DFT results

Ca2 Ge1 Pd2 [Cmce, no. 64] / r2SCAN+rVV10 / B_0 77 GPa
Cu3 K1 O4 [Pm-3n, no. 223] / r2SCAN+U+rVV10 / E_form -0.7 eV per atom
Cu5 Na1 S3 [C2/c, no. 15] / r²SCAN / E_form -0.4 eV per atom
C1 Cd1 N2(110) surface [I-42d, no. 122] / r²SCAN / valence band maximum below the vacuum level 5.9 eV
Ru3 Si1 [P4/mmm, no. 123] / r²SCAN / formation energy of the most stable exchange antisite pair 1.76 eV
Ba1 Mo6 N39 Ti30 [P-31m, no. 162] / PBEsol / surface energy for the energetically favored orientation and termination 0.04 J/m^2 / electron work function for the energetically most favorable surface orientation and termination 1.93 eV
VWTe4 [Pmn21] / r2SCAN+rVV10 / volumetric mass density 8.26 g/cm^3 / decomposition energy (negative if stable) 95 meV/atom / E_coh 4.13 eV per atom / N(E_F) 0.30 per eV per atom
Al1 Co1 O6 Sr2 [Fm-3m, no. 225] / r²SCAN / volumetric mass density 5.55 g/cm^3 / decomposition energy (negative if stable) 79 meV/atom / E_coh 5.29 eV per atom / N(E_F) 0.63 per eV per atom
CsHS4 [P1] / r2SCAN+rVV10 / modulus of rigidity 8 GPa / modulus of elasticity 19 GPa
BaPdTe2 [Cmcm] / HSE06 / theoretical band-gap energy 0.3 eV
keithconnite (Pd20Te7) / r²SCAN / theoretical band-gap energy 0.0 eV
Ca4 Gd1 N1 O4 [I4/m, no. 87] / r²SCAN / modulus of rigidity 85 GPa / modulus of elasticity 207 GPa
Ba8Ta14WTcO48 [P312] / r²SCAN / volume 16 Å³ per atom
B2 Ru1 V2 [Pmmn, no. 59] / PBEsol / volumetric mass density 7.60 g/cm^3 / decomposition energy (negative if stable) 61 meV/atom / N(E_F) 0.39 per eV per atom
YZrRe3Os [P63mc], (10-12) surface / r²SCAN / γ_surf 2.6 J/m^2
As2 O6 Pb1(0001) surface [P-31m, no. 162] / r²SCAN / valence band maximum below the vacuum level 5.6 eV
Sr4Sm4Ga3AlO16 [P4mm], (111) surface / band alignment in G0W0 (on r2SCAN's bands) (remark: about 0.7 eV less on a face of like energy; a learned potential puts a cut that couldn't be used 0.23 J/m² lower; 4f levels left out) / G₀W₀ ionisation potential (IP) 6.41 eV / electron affinity from one-shot GW 2.53 eV / G0W0 hole injection barrier from CdTe at the lowest-energy surface 0.12 eV / G0W0 barrier min(Φ_e, Φ_h) for injection from CdTe 0.12 eV
Cd4Al6O13 [Iba2] / HSE06 / theoretical band-gap energy 3.1 eV
Mo3 Ru1 [Pm-3n, no. 223] / r²SCAN / E_form 0.1 eV per atom
La1 P1 Se1 Sr1 [P4/mmm, no. 123] / HSE06 / theoretical smallest valence-to-conduction band separation at the same k-point 0.68 eV / theoretical band gap with SOC 0.61 eV
In3GaN4 [Pmn21], (110) surface / r²SCAN / γ_surf 1.6 J/m^2
S17 W9 [C2/m, no. 12] / r2SCAN+rVV10 / volumetric mass density 7.59 g/cm^3 / decomposition energy (negative if stable) 70 meV/atom / E_coh 5.75 eV per atom
Ga1 In1 Te2 [P6_3mc, no. 186] / HSE06 / theoretical band-gap energy 0.9 eV
Sc3Nb3F20 [P1] / r²SCAN / volume 14 Å³ per atom
Ba4Fe3Cr(SO4)8 [P-1] / r2SCANh / E_g (r2SCANh) 2.58 eV
Bi2 Br10 Ca1 Cd1 I2 Mg1 [C2, no. 5], gap: G0W0, wavelength: 589, thickness: 500 / r2SCAN with spin-orbit coupling, by independent particles and with the shift to G0W0's gap, at 589 nm / refractive index at 589 nm including spin-orbit coupling (for photon energies below the direct gap) 2.17 / Δn at 589 nm (with SOC, for hν < direct E_g) 0.155
Na2Ca(O2)2 [I-42d] / r²SCAN / net magnetic moment μ 0.0 μB/atom
Al9Si8Te8 [R-3m] / r²SCAN / net magnetic moment μ 0.0 μB/atom
rhombohedral Hg / r2SCAN+rVV10 / E_form 0.0 eV per atom
Fe1 Nb1 Sn1 [F-43m, no. 216], double counting: fixed, kelvin: 600 / r2SCAN+DMFT at 600 K with a fixed double counting, paramagnetic / theoretical paramagnetic-phase band gap from dynamical mean-field theory 0.0 eV / DMFT long-time local moment along one axis in the paramagnetic state, maximum over sites 1.00 Bohr magnetons / largest single-axis instantaneous local moment from dynamical mean-field theory 1.91 Bohr magnetons
Au1 O6 Y3 [Cmmm, no. 65] / PBEsol / volume 14 Å³ per atom
K2Zn(N3)N [P4/mmm] / r2SCAN+rVV10 / E_form -0.1 eV per atom